Simulation summary

binary-encounter-Bethe (BEB) theory on Hartree-Fock orbitals with an ωB97M-V threshold gives gaseous Si(SiH3)F3 (name: trifluoro(silyl)silane) (remark: this method missed its lab check) a peak total electron-impact ionization cross section of 8.60 Å².

r2SCAN+rVV10 predicts that the reaction O-Co(iPr-amd)* + HCOOH → O-Co(O2CH)* + HiPr-amd (co-reactant's ligand exchange; following O-H* + Co(iPr-amd)2 → O-Co(iPr-amd)* + HiPr-amd; the grafted Co is bonded to one O and one OH of the surface; iPr-amd = N,N'-diisopropylacetamidinato) on α-cristobalite SiO2(101) surface with a single-silanol density of 4.9 nm⁻² (A = 1.63 nm² per surface cell) (remark: this method missed its lab check on barriers; a lower path may exist; the reference surface isn't in its lowest form; the reference surface relaxed to a lower form) has an activation barrier (from the adsorbed state) of 0.16 eV, a transition-state energy (relative to the separated reactants) of -0.59 eV, a reverse barrier (from the adsorbed products) of 0.89 eV and an overall barrier (largest rise from any state to a later one, desorption included) of 1.74 eV.

PBEsol on HSE06 geometries gives the point defect Mo_Ti in antiferrodistortive strontium titanate (charge +1, spin 1/2, about C1 symmetry, nucleus: O with 1 Mo at 1.96 Å, 1 Ti at 1.99 Å and 2 Sr at 2.70 to 2.72 Å, 1.96 Å from the atom with the most spin) (remark: some of the distortion may be the host's own) an isotropic ¹⁷O hyperfine coupling a of 1.62 MHz, an axial ¹⁷O hyperfine coupling b (A∥ = a + 2b) of -6.08 MHz, a quadrupole coupling eQVzz/h of ¹⁷O of -1.31 MHz and a net spin on the atom (in its Voronoi cell) of 0.048 electrons.

DD-PBE0 on HSE06 geometries gives the (Al_Si + Al_Si) complex in 3C-silicon carbide (3C polytype, charge -1, spin 1/2, about C2v symmetry, nucleus: Si with 4 C at 1.83 to 1.89 Å, 1.83 Å from the atom with the most spin, mean of 2 alike) (remark: the isotropic part lacks core polarization) an isotropic ²⁹Si hyperfine coupling a of 19.3 MHz and an axial ²⁹Si hyperfine coupling b (A∥ = a + 2b) of -0.13 MHz.

r2SCAN gives an O atom (bonded to 3 In and 1 Zn at 2.04 to 2.28 Å) in a-InZnO (In:Zn = 5:1) (quenched, defect-free, sample ID 7) (remark: such values missed their lab check; a learned potential made the glass; the sign means little, as η is near 1) a quadrupole coupling C_Q of ¹⁷O of -3.36 MHz and a field-gradient asymmetry η of 0.91.

LDA gives polar orthorhombic ZrO2 (space group Pca2₁) ((101) film at +2% in-plane biaxial strain, single-domain switching, cross-plane oxygen motion through Pbcm) (remark: not checked against measurements) a switching barrier of 165.1 meV per formula unit and a spontaneous polarization (half the charge switched along c) of 69.3 μC/cm².

HISS predicts that N_O point defect close to the interface of amorphous HfO2 on amorphous InGaZn4O7 (2.8 Å from interface 2 in a-HfO2, coordinated by 3 Hf and 1 Zn) (remark: one site in one model; a metastable level in HSE06; not converged with the cell's size; the same calculation in HSE06 missed its lab check) has a transition level above valence band of amorphous InGaZn4O7 (0/-1) of 2.25 eV.

RPBE//r2SCAN+rVV10 gives the reaction O-H* + Zr(NMe2)4 → O-Zr(NMe2)3* + HNMe2 (first ligand exchange) on hydroxylated monoclinic HfO2 (-111) with terminal OH, bridging OH and H2O densities of 2.3, 2.3 and 2.3 nm⁻² respectively (A = 1.31 nm² per surface cell) (remark: not checked against measurements; includes a rearrangement after desorption; other bonds change too) a desorption energy of the gaseous product of -0.70 eV.

ωB97X-D3(BJ) gives gaseous Ir(CH2CHCHCH2)(CH3O) a dipole moment of 1.43 D.

optB86b-vdW on r2SCAN geometries predicts that cubic Mo3Al in Pm-3n has an energy of formation of -0.23 eV per atom.

HSE06 on r2SCAN geometries gives a Zn atom (bonded to 4 O; 3.35 Å from the defect) at interstitial H (charge +1; as a hydroxyl; nearest metals In at 2.5 Å, In at 2.5 Å, In at 2.7 Å, Zn at 3.0 Å and In at 3.3 Å) in a-In–Ga–Zn–O with cation ratio In:Ga:Zn = 2:1:2 (remark: such values missed their lab check; a learned potential made the glass) a quadrupole coupling C_Q of ⁶⁷Zn of 18.3 MHz.

HSE06 gives the point defect W_Ga in 3C-gallium phosphide (charge +1, spin 1, about Td symmetry, nucleus: P with 4 Ga at 2.35 to 2.37 Å, 5.94 Å from the atom with the most spin, mean of 12 alike) (remark: the isotropic part lacks core polarization) an isotropic ³¹P hyperfine coupling a of 3.54 MHz and an axial ³¹P hyperfine coupling b (A∥ = a + 2b) of 0.68 MHz.